Zr3Te2Se (Cmcm) by r²SCAN → bulk modulus 101 GPa
IrWNb6 (Amm2), substitutional Sn impurity at the Nb site (SnNb) (site 1 of 4), 1 of 24 replaced by PET-OMat-S (machine-learned potential) → substitution energy 0.54 eV